PBE predicts that Ga2Al2Sb3As in R3m has an a-axis lattice constant of 4.328 angstrom, a cell parameter along the c axis of 42.23 angstrom, a calculated density of 4.608 g/cm3 and a ⟨d_NN⟩ of 2.613 angstrom.